HSE06 on r2SCAN+rVV10 geometries gives Ge in place of Ga at the 180° domain wall on (21-30) in wurtzite GaN (an IDB* with a kink every 2½ cells, whose step moves those kinks, charge +1, one defect per 87 Å² of wall) (remark: not checked against measurements; uncorrected for its images' field, which can attract the wall) an energy barrier for the domain wall to step through the defect in the easier direction of 1.358 eV, a barrier to the wall stepping through the defect in the less favourable direction of 1.359 eV, a ΔE_barrier for the DW to pass the defect, overall, easier direction of 1.359 eV and an overall activation energy for the domain wall to cross the defect, harder direction of 1.422 eV.